First-principles data

| compound | case | functional | remark | (+2/+1) charge transition level above the a-ZrO₂ VBM [eV] | thermodynamic transition level (+2/+1), energy below the conduction band minimum of amorphous ZrO₂ [eV] | (+2/+1) charge transition level above the a-Al₂O₃ VBM [eV] | thermodynamic transition level (+2/+1), energy below the conduction band minimum of amorphous Al₂O₃ [eV] |
|---|---|---|---|---|---|---|---|
| vacant O site near the boundary between non-crystalline ZrO₂ and non-crystalline Al₂O₃ | z = 1.8 Å into a-ZrO₂ (z = 0 at interface 1), bonding neighbors: 4 Zr | HSE06 | one site in one model; the glass itself may hold the carrier; a lower structure may be missing; this method missed its lab check | 4.51 | 0.55 | 4.56 | 0.88 |